Computed values

A Ce substitutional on Hf in monoclinic hafnium(IV) oxide was studied in DD-RSH-CAM, where its distance between Ce and its nearest neighbor O in the 0 charge state equals 2.13 Å, its displacement of Ce from the lattice site in charge state 0 equals 0.05 Å, its distance between Ce and its nearest neighbor O in the -1 charge state equals 2.21 Å and its displacement of Ce from the lattice site in charge state -1 equals 0.10 Å. the reaction AlH3(N(CH3)3)* → AlH2(N(CH3)3)* + H* on Al/Rh-terminated RhAl(110) precovered with 3.0 CH2CHCH2 per nm² (1.01 nm² cell) was studied in harmonic transition-state theory on RPBE//rev-vdW-DF2 (remark: may be too fast, as any rise to the separated fragments isn't counted), where its decadic logarithm of the forward rate coefficient in s⁻¹ at 200 °C equals 9.8, its decadic logarithm of the forward rate coefficient in s⁻¹ at 300 °C equals 10.4, its decadic logarithm of the forward rate coefficient in s⁻¹ at 400 °C equals 10.8 and its log10 of the reactive sticking probability at 300 °C, assuming no blocking by the layer equals 0.0. Within r2SCAN, a Mn substitutional on Ga in luzonite Ga3AlAs4 (an ordered alloy) is found to have a number of unpaired electrons in the 0 charge state of 4, a number of unpaired electrons in the -1 charge state of 5, a local magnetic moment on the Mn atom in charge state 0, within its PAW sphere of 3.95 μB and a local magnetic moment on the Mn atom in charge state -1, within its PAW sphere of 4.24 μB. A Sb–O defect pair (Sb(Si)–O(i)) in zincblende SiGe (an ordered alloy, charge -1, Cs symmetry) was studied in PBEsol at r2SCAN's lattice, where its mean bond length d_O–Si from the defect O to its 2 nearest Si atoms (64-atom host supercell, 1×1×1 k-mesh) equals 1.763 Å. Within LAK on r2SCAN geometries, a Ga atom (bonded to 4 O; 2.84 Å from the defect) at interstitial H (charge +1; as a hydroxyl; nearest metals Ga at 2.5 Å, In at 2.5 Å, Ga at 2.8 Å, Zn at 2.9 Å and In at 2.9 Å) in amorphous In-Ga-Zn oxide (In:Ga:Zn = 2:1:3) (remark: such values missed their lab check; a learned potential made the glass) is found to have a ⁷¹Ga NMR quadrupolar coupling parameter C_Q of -11.8 MHz. Within rev-vdW-DF2, the band of the bend of GeH bonded to Ge and two Si (2 modes per cell) at the reacting site after the step BH3(g) → BH2* + H* (at two bonded surface atoms (bare Ge and bare Ge)) on otherwise H-covered Si(110) (1.3 nm² cell) (remark: the product may have lower forms) is found to have a harmonic vibrational frequency (intensity-weighted average) of 554 cm⁻¹. Within RPBE//rev-vdW-DF2, the reaction CH2CHCH2* → CH2CHCH* + H* on Si-terminated MnP-type RhSi(011) (axes b < a < c) precovered with 6.3 Cl per nm² (1.58 nm² cell) (remark: not checked against measurements) is found to have a Δ_rE for separately adsorbed species of 0.02 eV. Within HSE06 on r2SCAN geometries, a Zn atom (bonded to 4 O; 2.63 Å from the defect) at interstitial H (charge +1; as a hydroxyl; nearest metals Zn at 2.3 Å, Zn at 2.4 Å, Zn at 2.6 Å, Zn at 2.6 Å and Zn at 2.6 Å) in amorphous In-Zn oxide (In:Zn = 1:2) (remark: such values missed their lab check; a learned potential made the glass) is found to have a C_Q (e²qQ/h) of ⁶⁷Zn of 21.0 MHz. Within ωB97M-V/SMD//B3LYP-D4, the intermediate in the aqueous cleavage of the Si-Si bond of SiH3-SiH3 (a cluster model of silicon) by HF2⁻ (no further explicit waters, etchant at 1 mol/L, associative path; at this point: adduct) is found to have a bond order (Wiberg) of the Si–Si linkage to the departing fragment of 0.96, a charge of the central Si in Knizia's intrinsic atomic orbital scheme of 0.70 e, a partial charge on the leaving silicon from intrinsic atomic orbital analysis of 0.33 e and a Wiberg bond order of the new Si–F bond of 0.38. Within r2SCAN, the (111) surface of GaAs (space group F-43m) (19.6 Å slab, with a stepped cut in a cell of 8.02 × 8.02 Å at 60°, on one of the slab's two faces, for the outermost Ga atom) (remark: may depend on the slab's thickness) is found to have a Bader charge (lower of 2 distinct values) of 0.62 e, a Bader atomic charge (maximum of 2 unique values) of 0.63 e, a minimum Ga–As separation (smallest of its 2 different values) of 2.398 Å and a minimum Ga–As separation (largest of its 2 different values) of 2.525 Å. m-phase ZrO2 (P21/c) containing magnesium at 6.25% and niobium at 12.5% of all cations (stress-free, one quasi-random Zr26Nb4Mg2O64 cell) was studied in r2SCAN+rVV10 (remark: not checked against measurements), where its short lattice constant of the pseudocubic cell equals 5.094 Å, its length of the middle pseudocubic axis equals 5.202 Å and its maximum pseudocubic lattice parameter equals 5.265 Å. The Ga interstitial in MoC (molybdenum monocarbide) (space group P-6m2) was studied in r2SCAN (remark: not checked against measurements), where its solution energy of Ga relative to bulk Ga equals 6.99 eV. a Ge dangling bond (backed by two Ge and one Si) with added F near the interface of SiO2 on relaxed Si0.25Ge0.75(001) (0.5 Å into the Si0.25Ge0.75 from interface 2) was studied in HISS (remark: one site in one model; shallow levels aren't counted; a lower structure may be missing), where its stable charge from the valence band maximum to the conduction band minimum of Si0.25Ge0.75 equals 0.00 e. The band of the symmetric Al-O stretch of OH bonded to two Al (one mode per cell) at the reacting site after the step O-H* + (O)2HfCl2* → (O)3HfCl* + HCl (earlier: HfCl4 binds at O-H and loses Cl as HCl, then the grafted group loses Cl as HCl to another O-H) on hydroxylated α-Al2O3(0001) surface with 15.3 bridging OH groups per nm² (1.4 nm² cell) was studied in rev-vdW-DF2 (remark: the product may have lower forms), where its average length of the bonds undergoing the stretching vibration equals 1.831 Å. Within RPBE//rev-vdW-DF2, the surface reaction WBr5* → WBr4* + Br* on silicon-terminated tetragonal WSi2(112) precovered with 3.2 N(CH3)2/nm² (1.24 nm² cell) (remark: the barrier may be too high, as the path starts above the reactants' lowest state; the surface itself rearranges; the layer rearranges into a higher form than its reference, and a lower one may exist) is found to have a saddle-point energy with respect to the gaseous reactant of 2.23 eV and an E_TS(covered) − E_TS(clean), both relative to the gas phase of 4.00 eV. Within LAK on r2SCAN geometries, a Zn atom (bonded to 4 O; 2.50 Å from the defect) at interstitial H (charge +1; as a hydroxyl; nearest metals Ga at 2.4 Å, Zn at 2.5 Å, Ga at 2.6 Å, Zn at 3.1 Å and Zn at 3.1 Å) in amorphous Ga-Zn oxide (Ga:Zn = 1:1) (remark: such values missed their lab check; a learned potential made the glass; includes a lasting rearrangement of the glass) is found to have a C_Q (e²qQ/h) of ⁶⁷Zn of 18.8 MHz.